Calculated properties

formula, symmetry, system, method, remark, result
HfTiZn2, #225, "neutral missing Zn atom, 32-atom cell, from the pure elements", WC, doubtful: it includes the strain energy of another functional's geometry, defect formation energy 2.10 eV
PdAuAg, -, "(100) film, about 9 Å thick (on the ordered crystal's own axes), with Mg for the outermost Ag", GGA-PBEsol, -, density of states within about 0.2 eV of the Fermi level 0.411 states/eV per atom
CrRh, #65, "(1 0 0) surface plane, 11.4 Å film", GGA-PBEsol, -, density of states within about 0.2 eV of the Fermi level 1.374 states/eV per atom
Sc3Ru2Al, #123, "(1 1 0) surface plane, 6.9 Å film", SOGGA, doubtful: it includes the strain energy of another functional's geometry, surface energy 2.02 J/m²
MnIr2Ni6, #2, "(0 0 1) surface plane, 16.2 Å film", r2SCAN+rVV10, not the ground state, net moment 0.99 μB per atom
InGaS2, #15, -, PET-OMat-S (machine-learned potential), -, elastic Debye temperature 160.8 K
Mg5Pt2, #15, "(0 0 1) surface plane, 7.5 Å film", GGA-PBEsol, -, surface energy 1.30 J/m²
Nb4W3, R-3m, -, HSE, doubtful: it includes the strain energy of another functional's geometry, energy of formation -0.04 eV per atom